First-principles data

DFT (PBEsol) run on 3-atom Zn nucleus on a Mo(110) substrate, no chemical reaction with the support (remark: the same calculation in r2SCAN+rVV10 missed its lab check) finished: relative energy of the upright or heaped isomer with respect to the flat-lying isomer = 1.32 eV
rev-vdW-DF2 run on a 3-atom Fe cluster on bare AlN(10-10), unreacted with the surface (remark: the same calculation in r2SCAN+rVV10 missed its lab check; the heaped form may be barely stable, or a saddle) finished: relative energy of the upright or heaped isomer with respect to the flat-lying isomer = 1.05 eV
r²SCAN+rVV10 run on Nb6 cluster adsorbed on the bare TiN(111) surface with Ti termination, no chemical reaction with the support (remark: this method missed its lab check; a larger cell may hold a lower, longer shape; the slab's magnetism may be an artefact) finished: relative energy of the upright or heaped isomer with respect to the flat-lying isomer = 0.26 eV
r²SCAN+rVV10 run on a 4-atom Mn cluster on bare RuAl(110), unreacted with the surface (remark: this method missed its lab check; a larger cell may hold a lower, longer shape; the program warned about an electronic state; the slab's magnetism may be an artefact) finished: relative energy of the upright or heaped isomer with respect to the flat-lying isomer = 1.86 eV